Computed values

Task: estimate the hybrid DFT (HSE06) result for the (100) surface of ThCr2Si2-type SrCo2Si2 (I4/mmm) (3.9 Å film).
Answer: DOS near EF (about ±0.2 eV) 0.455 states/eV per atom

Task: estimate the DFT (r2SCAN) result for a (001)-cut slab of TiPtAu (~8 Å thick, indexed on the ordered crystal's axes, outermost Au replaced by Ag).
Answer: DOS near EF (about ±0.2 eV) 0.797 states/eV per atom

Task: estimate the HSE12 result for a (001) film of Pt6Cu5Sb (about 12 Å thick (on the ordered crystal's own axes), with Au for the outermost Cu).
Answer: DOS near EF (about ±0.2 eV) 0.275 states/eV per atom

Task: estimate the hybrid DFT (HSE06) result for tetragonal LaScPd₂ (P4/mmm, tetragonal).
Answer: DOS near EF (about ±0.2 eV) 0.731 states/eV per atom and mean carrier speed at the Fermi energy 5.205 10⁵ m/s

Q: What does DFT-LDA give for tetragonal MoGeSi (P4/nmm, tetragonal)?
A: The DOS near EF (about ±0.2 eV) is 0.133 states/eV per atom.

Task: estimate the MVS result for the (0001) surface of trigonal CuZnAs (P3̄m1, trigonal) (7.2 Å thick).
Answer: DOS near EF (about ±0.2 eV) 0.429 states/eV per atom

Task: estimate the DFT (PBEsol) result for the (101) surface of Ti4TaCo5 (P4/mmm) (11.4 Å film).
Answer: DOS near EF (about ±0.2 eV) 0.939 states/eV per atom, spin polarization around the Fermi energy 18.56 % and largest local magnetic moment (spin contribution) 0.718 μB

Task: estimate the BEEF-vdW result for the (0001) surface of D019 TiCo₃ (8.2 Å thick) (remark: doubtful).
Answer: DOS near EF (about ±0.2 eV) 1.026 states/eV per atom, spin polarization around the Fermi energy -56.79 % and largest local magnetic moment (spin contribution) 1.343 μB

Task: estimate the DFT-LDA result for the (001) surface of Ti2Ni3 (Cmcm) (8.5 Å film).
Answer: DOS near EF (about ±0.2 eV) 0.834 states/eV per atom

Q: What does vdW-DF3-opt2 give for the (1 0 0) surface of tetragonal Pt₅Au₄ (I4/mmm, tetragonal) (8.5 Å thick)?
A: The DOS near EF (about ±0.2 eV) is 1.203 states/eV per atom.

Task: estimate the DFT (r2SCAN) result for the (1 1 0) surface of ε-Ti₂N (P4₂/mnm, tetragonal) (10.4 Å thick).
Answer: DOS near EF (about ±0.2 eV) 0.723 states/eV per atom

Q: What does hybrid DFT (HSE06) give for the (110) surface of MoAl (Fd-3m) (6.5 Å film)?
A: The DOS near EF (about ±0.2 eV) is 0.452 states/eV per atom.

Task: estimate the r2SCAN+D3(BJ) result for a 2D slab of monoclinic ZrSnS₂Te₂ (Pm, monoclinic) (5 monolayers).
Answer: DOS near EF (about ±0.2 eV) 0.248 states/eV per atom

Task: estimate the DFT (PBEsol) result for the (1 0 0) surface of tetragonal BaSrRu₂O₆ (I4̄2m, tetragonal) (11.1 Å thick).
Answer: DOS near EF (about ±0.2 eV) 0.639 states/eV per atom, spin polarization around the Fermi energy -7.83 % and largest local magnetic moment (spin contribution) 0.784 μB

Q: What does DFT (r2SCAN) give for BaMgAuAg (R3m)?
A: The DOS near EF (about ±0.2 eV) is 0.504 states/eV per atom and the mean carrier speed at the Fermi energy is 6.149 10⁵ m/s.

Q: What does HSEsol give for the (1 1 0) surface of tetragonal ordered W₀.₅Mo₀.₅Ge₂ (P4/mmm, tetragonal) (11.7 Å thick)?
A: The DOS near EF (about ±0.2 eV) is 0.440 states/eV per atom.

Q: What does AM05 give for the (1 0 0) surface of B19 TiAu (9.2 Å thick)?
A: The DOS near EF (about ±0.2 eV) is 1.340 states/eV per atom, the spin polarization around the Fermi energy is 1.16 % and the largest local magnetic moment (spin contribution) is 1.077 μB.

Q: What does DFT (PBEsol) give for orthorhombic ordered NiGe₀.₅Si₀.₅ (Pmc2₁, orthorhombic)?
A: The DOS near EF (about ±0.2 eV) is 0.279 states/eV per atom.

Task: estimate the PBEsol+D3(BJ) result for the (0 0 1) surface of monoclinic CaMgAuAl (C2/m, monoclinic) (22.7 Å thick) (remark: doubtful).
Answer: DOS near EF (about ±0.2 eV) 0.528 states/eV per atom

Q: What does rev-vdW-DF2 give for orthorhombic AlGeTe₃ (Cmc2₁, orthorhombic)?
A: The DOS near EF (about ±0.2 eV) is 0.458 states/eV per atom.

Task: estimate the hybrid DFT (HSE06) result for orthorhombic CaMgNi₂In₄ (Amm2, orthorhombic).
Answer: DOS near EF (about ±0.2 eV) 0.333 states/eV per atom

Task: estimate the DFT (PBEsol) result for the (0 1 0) surface of orthorhombic VMo₂ (Cmcm, orthorhombic) (6.5 Å thick) (remark: doubtful: the k-mesh, or the interpolation on it, may be too coarse).
Answer: DOS near EF (about ±0.2 eV) 1.154 states/eV per atom

Task: estimate the AM05 result for the (1 1 0) surface of tetragonal Sr₂AgGa (P4/mmm, tetragonal) (8.1 Å thick) (remark: doubtful).
Answer: DOS near EF (about ±0.2 eV) 0.864 states/eV per atom

Q: What does MGGAC give for a (110)-cut slab of YScAgCu (approximately 10 Å thick)?
A: The DOS near EF (about ±0.2 eV) is 0.887 states/eV per atom.

Task: estimate the DFT (r2SCAN) result for a (001) film of MgPd2As (about 8 Å thick (on the ordered crystal's own axes), with In for the outermost Mg).
Answer: DOS near EF (about ±0.2 eV) 0.442 states/eV per atom

Q: What does vdW-DF3-opt1 give for a (010)-cut slab of La₂AgSi (~9 Å thick, indexed on the ordered crystal's axes, outermost Ag replaced by Au)?
A: The DOS near EF (about ±0.2 eV) is 1.042 states/eV per atom.

Q: What does DFT (PBEsol) give for the (1 1 0) surface of tetragonal PtAu₄Ag₄ (I4/mmm, tetragonal) (12.1 Å thick)?
A: The DOS near EF (about ±0.2 eV) is 0.244 states/eV per atom.

Task: estimate the hybrid DFT (HSE06) result for the (0001) surface of hexagonal BaAu₃Bi₃ (P6₃/m, hexagonal) (12.0 Å thick).
Answer: DOS near EF (about ±0.2 eV) 0.231 states/eV per atom

Q: What does DFT-LDA give for monoclinic SnMoSe₃Te (Pm, monoclinic)?
A: The DOS near EF (about ±0.2 eV) is 0.578 states/eV per atom.

Q: What does EV93 give for a (101)-cut slab of Pt₃Ga (~9 Å thick, outermost Pt replaced by Pd)?
A: The DOS near EF (about ±0.2 eV) is 0.684 states/eV per atom.

Task: estimate the N12 result for the (10-10) surface of Sc3Ru2IrAl3 (P-62m) (11.7 Å film).
Answer: DOS near EF (about ±0.2 eV) 0.488 states/eV per atom

Task: estimate the DFT (PBEsol) result for the (1 0 0) surface of orthorhombic SrAg₅Se₄ (Immm, orthorhombic) (6.3 Å thick).
Answer: DOS near EF (about ±0.2 eV) 0.279 states/eV per atom